Simulation summary

tetragonal TlS₂ (space group I4/mcm, No. 140), temperature: 700, phases: crystal | r2SCAN+rVV10 | crystal volume V at T = 700 K from ab initio MD 25.55 Å^3/atom
tetragonal LaAl₄ (space group I4/mmm, No. 139), temperature: 700, phases: crystal | DFT (r2SCAN) | crystal volume V at T = 700 K from ab initio MD 21.92 Å^3/atom